At the r2SCAN+rVV10 level, orthorhombic Cs$_4$PdTe$_2$Cl$_2$ (Cmmm) shows a magnetic moment of 0.00 μB per atom.